Computed values

Formula & System & Theory & Remark & Mean distance from S in the second atomic layer to its bonded host neighbours [Å] \\
\hline
clean diamond(001)-(2×1) surface & neutral S atom on C's site, 1.01 nm² cell & r²SCAN+rVV10 & a carrier lies partly on the slab's underside; a structure isn't fully relaxed; its electronic state is in doubt; the reference's carrier lies at the surface, so it depends on that one's depth & 1.72 \\